gaseous SiS2, name: silicon disulfide | G0W0@ωB97X-D3(BJ)//ωB97X-D3(BJ) (remark: not checked against measurements) | ionisation energy of occupied level 5, counted from the highest, degenerate levels grouped: 22.0 eV | ionisation energy of occupied level 6, counted from the highest, degenerate levels grouped: 23.1 eV
gaseous MeCN, name: acetonitrile | G0W0@ωB97X-D3(BJ)//ωB97X-D3(BJ) (remark: not checked against measurements) | ionisation energy of occupied level 5, counted from the highest, degenerate levels grouped: 25.2 eV | ionisation energy of occupied level 6, counted from the highest, degenerate levels grouped: 28.4 eV